DFT results

| crystal | space group | case | method | remark | result | lab value |
|---|---|---|---|---|---|---|
| Ti<sub>24</sub>N<sub>31</sub> | Cmmm | - | r2SCAN | - | magnetization M 0.00 Bohr magnetons per atom | - |
| ScCuGe | P-62m | (11-21) surface plane | r2SCAN | on the CuGe side of (11−21), nearest to Sc | activation barrier E<sub>a</sub> for NH<sub>3</sub>(ads) dissociation calculated with the r2SCAN functional 0.92 eV; NH<sub>3</sub> dissociation TS energy (r2SCAN) -0.42 eV | - |
| Rb<sub>2</sub>GdLuO<sub>4</sub> | P2/m | - | HSE06 | - | magnetization M 0.00 Bohr magnetons per atom | - |
| LaAl2 | P6/mmm | vacancy: Al | r2SCAN, with the LDA for the positron | - | bulk positron lifetime 213 ps; fraction of the positron density within 2 Å of the Al vacancy 54 % | - |
| nickel nitrate | R-3 | - | r2SCAN+U+rVV10 | - | mass density 3.16 g/cm3; decomposition energy (negative if stable) -138 meV atom⁻¹ | - |
| Hf5As4 | P63/mcm | (11-20) surface | r2SCAN | - | electron work function 4.14 eV | - |
| Al<sub>5</sub>O<sub>6</sub>(AsO<sub>4</sub>) | Pmn2<sub>1</sub> | neutral oxygen monovacancy, O-rich | r2SCAN | - | defect formation energy 2.39 eV | - |
| Cd<sub>4</sub>Ti<sub>8</sub>N<sub>7</sub> | P-3m1 | - | r2SCAN | - | V/N 12.2 Å³/atom | - |
| Cu2MnN2 | R-3m | - | r2SCAN | - | mass density 6.63 g/cm3; decomposition energy (negative if stable) 363 meV atom⁻¹; atomization energy per atom 3.99 eV/atom; DOS at the Fermi level 0.43 per eV per atom | - |
| indium antimonide-IV | Cmcm | (021) surface plane | RPBE | - | electron work function 4.17 eV | InSb (F-43m): work function = 4.77 eV (300 K, photoelectric emission) |
| Ag<sub>2</sub>ZnSiS<sub>4</sub> | Pc | (10-2) surface plane | r2SCAN | - | surface formation energy 0.45 J m⁻² | - |
| V<sub>2</sub>IrB<sub>2</sub> | Pnnm | - | r2SCAN | - | magnetization M 0.00 Bohr magnetons per atom | - |